Calculated properties

r2SCAN+rVV10 predicts that wurtzite GaN with Be on 8.33% of the cation sites and Zr on 8.33% of the cation sites (stress-free, one quasi-random Ga40Be4Zr4N48 cell) (remark: this method missed its lab check) has an optical permittivity perpendicular to c of 5.65 and an optical permittivity along c of 5.84.

HSE gives wurtzite GaN alloyed with Ca and Ta at 16.7% and 8.33% of the cation sites, respectively (zero stress, one Ga36Ca8Ta4N48 special quasirandom structure (SQS)) (remark: the same calculation in r2SCAN+rVV10 missed its lab check) an optical permittivity perpendicular to c of 5.35 and an optical permittivity along c of 5.44.

DFT-LDA predicts that wurtzite Al0.75Sc0.25N alloyed with Ca and Hf at 2.08% and 2.08% of the cation sites, respectively (zero stress, one Al34Sc12HfCaN48 special quasirandom structure (SQS)) (remark: the same calculation in r2SCAN+rVV10 missed its lab check) has an optical permittivity perpendicular to c of 5.25 and an optical permittivity along c of 5.51.

GGA-PBEsol gives wurtzite GaN alloyed with Ca and Ti at 25% and 25% of the cation sites, respectively (zero stress, one Ga24Ca12Ti12N48 special quasirandom structure (SQS)) (remark: the same calculation in r2SCAN+rVV10 missed its lab check) an optical permittivity perpendicular to c of 6.67 and an optical permittivity along c of 6.75.

DFT-LDA predicts that wurtzite AlN alloyed with Mg and Ti at 8.33% and 8.33% of the cation sites, respectively ((0001)-oriented film at +2% biaxial strain, single Al40Mg4Ti4N48 special quasirandom structure) (remark: the same calculation in r2SCAN+rVV10 missed its lab check) has an optical permittivity perpendicular to c of 4.97 and an optical permittivity along c of 5.35.

HSE gives B-doped wurtzite AlN with B on 25% of cation sites, confined to alternate (0001) planes (fully relaxed Al36B12N48 supercell) (remark: the same calculation in r2SCAN+rVV10 missed its lab check) an optical permittivity perpendicular to c of 4.33 and an optical permittivity along c of 4.42.

HSE predicts that wurtzite GaN alloyed with Be and Ti at 16.7% and 16.7% of the cation sites, respectively (zero stress, one Ga32Be8Ti8N48 special quasirandom structure (SQS)) (remark: the same calculation in r2SCAN+rVV10 missed its lab check) has an optical permittivity perpendicular to c of 5.54 and an optical permittivity along c of 5.74.

GGA-PBEsol predicts that w-Zn0.67Mg0.33O with 2.08% Sn and 2.08% compensating vacancies on the cation sublattice (zero stress, one Zn30Mg16SnO48 special quasirandom structure (SQS)) (remark: the same calculation in r2SCAN+rVV10 missed its lab check) has an optical permittivity perpendicular to c of 4.14 and an optical permittivity along c of 4.26.

HSE predicts that wurtzite AlN with Mg on 37.5% of the cation sites and Mo on 12.5% of the cation sites (stress-free, one quasi-random Al24Mg18Mo6N48 cell) (remark: the same calculation in r2SCAN+rVV10 missed its lab check; an electronic state is unsure) has an optical permittivity perpendicular to c of 5.31 and an optical permittivity along c of 5.73.

r²SCAN predicts that wurtzite-type Al0.75Sc0.25N with yttrium substituted on 8.33% of the cation sites ((0001)-oriented film at +3% biaxial strain, single Al32Sc12Y4N48 special quasirandom structure) (remark: the same calculation in r2SCAN+rVV10 missed its lab check) has an optical permittivity perpendicular to c of 5.08 and an optical permittivity along c of 5.32.

r²SCAN gives wurtzite-type GaN with boron substituted on 16.7% of the cation sites ((0001)-oriented film at -2% biaxial strain, single Ga40B8N48 special quasirandom structure) (remark: the same calculation in r2SCAN+rVV10 missed its lab check) an optical permittivity perpendicular to c of 5.21 and an optical permittivity along c of 5.64.

r2SCAN+rVV10 gives wurtzite AlN alloyed with Li and P at 16.7% and 16.7% of the cation sites, respectively (zero stress, one Al32Li8P8N48 special quasirandom structure (SQS)) (remark: this method missed its lab check) an optical permittivity perpendicular to c of 4.50 and an optical permittivity along c of 4.69.

GGA-PBEsol predicts that wurtzite GaN with Sc on 8.33% of the cation sites ((0001) film at +2% biaxial strain, one quasi-random Ga44Sc4N48 cell) (remark: the same calculation in r2SCAN+rVV10 missed its lab check) has an optical permittivity perpendicular to c of 6.13 and an optical permittivity along c of 6.22.

r2SCAN+rVV10 predicts that wurtzite Al0.75Sc0.25N alloyed with Ca and Zr at 4.17% and 4.17% of the cation sites, respectively (zero stress, one Al32Sc12Zr2Ca2N48 special quasirandom structure (SQS)) (remark: this method missed its lab check) has an optical permittivity perpendicular to c of 5.01 and an optical permittivity along c of 5.23.

GGA-PBEsol predicts that wurtzite Al0.67Sc0.33N with Ca on 2.08% of the cation sites and O on 2.08% of the anion sites (stress-free, one quasi-random Al31Sc16CaN47O cell) (remark: the same calculation in r2SCAN+rVV10 missed its lab check) has an optical permittivity perpendicular to c of 5.41 and an optical permittivity along c of 5.70.

r²SCAN gives wurtzite Al0.75Sc0.25N alloyed with Ca and Ti at 8.33% and 8.33% of the cation sites, respectively (zero stress, one Al28Sc12Ti4Ca4N48 special quasirandom structure (SQS)) (remark: the same calculation in r2SCAN+rVV10 missed its lab check) an optical permittivity perpendicular to c of 5.24 and an optical permittivity along c of 5.50.

HSE predicts that wurtzite AlN alloyed with Ca and Ta at 4.17% and 2.08% of the cation sites, respectively (zero stress, one Al45Ca2TaN48 special quasirandom structure (SQS)) (remark: the same calculation in r2SCAN+rVV10 missed its lab check) has an optical permittivity perpendicular to c of 4.26 and an optical permittivity along c of 4.46.

r2SCAN+rVV10 predicts that wurtzite AlN alloyed with Ca and Ta at 33.3% and 16.7% of the cation sites, respectively (zero stress, one Al24Ca16Ta8N48 special quasirandom structure (SQS)) (remark: this method missed its lab check) has an optical permittivity perpendicular to c of 5.31 and an optical permittivity along c of 5.56.

DFT-LDA gives wurtzite GaN alloyed with Ca and Ti at 16.7% and 16.7% of the cation sites, respectively ((0001)-oriented film at 0% biaxial strain, single Ga32Ca8Ti8N48 special quasirandom structure) (remark: the same calculation in r2SCAN+rVV10 missed its lab check) an optical permittivity perpendicular to c of 6.51 and an optical permittivity along c of 6.69.

DFT-LDA gives wurtzite GaN alloyed with Sr and Ti at 8.33% and 8.33% of the cation sites, respectively (zero stress, one Ga40Sr4Ti4N48 special quasirandom structure (SQS)) (remark: the same calculation in r2SCAN+rVV10 missed its lab check) an optical permittivity perpendicular to c of 6.33 and an optical permittivity along c of 6.61.

GGA-PBEsol predicts that wurtzite GaN alloyed with Be and Si at 16.7% and 16.7% of the cation sites, respectively (zero stress, one Ga32Be8Si8N48 special quasirandom structure (SQS)) (remark: the same calculation in r2SCAN+rVV10 missed its lab check) has an optical permittivity perpendicular to c of 5.46 and an optical permittivity along c of 5.67.

GGA-PBEsol gives wurtzite GaN alloyed with Zn and Hf at 16.7% and 16.7% of the cation sites, respectively ((0001)-oriented film at 0% biaxial strain, single Ga32Zn8Hf8N48 special quasirandom structure) (remark: the same calculation in r2SCAN+rVV10 missed its lab check) an optical permittivity perpendicular to c of 6.49 and an optical permittivity along c of 6.73.

r2SCAN+rVV10 gives wurtzite GaN with Ca on 8.33% of the cation sites and Ti on 8.33% of the cation sites (stress-free, one quasi-random Ga40Ca4Ti4N48 cell) (remark: this method missed its lab check) an optical permittivity perpendicular to c of 5.77 and an optical permittivity along c of 6.01.

HSE predicts that wurtzite Al0.75Sc0.25N with In on 12.5% of the cation sites (stress-free, one quasi-random Al30Sc12In6N48 cell) (remark: the same calculation in r2SCAN+rVV10 missed its lab check) has an optical permittivity perpendicular to c of 4.82 and an optical permittivity along c of 5.02.

GGA-PBEsol predicts that wurtzite-type Al0.67Sc0.33N with yttrium substituted on 8.33% of the cation sites ((0001)-oriented film at +3% biaxial strain, single Al28Sc16Y4N48 special quasirandom structure) (remark: the same calculation in r2SCAN+rVV10 missed its lab check) has an optical permittivity perpendicular to c of 5.78 and an optical permittivity along c of 6.22.

r²SCAN gives wurtzite AlN alloyed with Zn and Zr at 8.33% and 8.33% of the cation sites, respectively ((0001)-oriented film at +3% biaxial strain, single Al40Zn4Zr4N48 special quasirandom structure) (remark: the same calculation in r2SCAN+rVV10 missed its lab check) an optical permittivity perpendicular to c of 4.75 and an optical permittivity along c of 4.99.

DFT-LDA predicts that wurtzite ZnO with Li on 25% of the cation sites and Sc on 25% of the cation sites (stress-free, one quasi-random Zn24Li12Sc12O48 cell) (remark: the same calculation in r2SCAN+rVV10 missed its lab check) has an optical permittivity perpendicular to c of 4.11 and an optical permittivity along c of 4.22.

DFT-LDA gives wurtzite AlN with B on 12.5% of the cation sites and La on 12.5% of the cation sites (stress-free, one quasi-random Al36B6La6N48 cell) (remark: the same calculation in r2SCAN+rVV10 missed its lab check) an optical permittivity perpendicular to c of 5.48 and an optical permittivity along c of 5.60.

r²SCAN gives wurtzite AlN alloyed with Mg and Ta at 16.7% and 8.33% of the cation sites, respectively ((0001)-oriented film at +2% biaxial strain, single Al36Mg8Ta4N48 special quasirandom structure) (remark: the same calculation in r2SCAN+rVV10 missed its lab check) an optical permittivity perpendicular to c of 4.59 and an optical permittivity along c of 4.84.

r2SCAN+rVV10 gives w-GaN with 12.5% Zr and 4.17% compensating vacancies on the cation sublattice (zero stress, one Ga40Zr6N48 special quasirandom structure (SQS)) (remark: this method missed its lab check) an optical permittivity perpendicular to c of 5.71 and an optical permittivity along c of 5.84.

r²SCAN gives w-Zn0.67Mg0.33O with 4.17% Al and 2.08% compensating vacancies on the cation sublattice (zero stress, one Zn29Mg16Al2O48 special quasirandom structure (SQS)) (remark: the same calculation in r2SCAN+rVV10 missed its lab check) an optical permittivity perpendicular to c of 3.53 and an optical permittivity along c of 3.59.

r2SCAN+rVV10 gives wurtzite-type GaN with yttrium substituted on 4.17% of the cation sites (zero stress, one Ga46Y2N48 special quasirandom structure (SQS)) (remark: this method missed its lab check) an optical permittivity perpendicular to c of 5.49 and an optical permittivity along c of 5.64.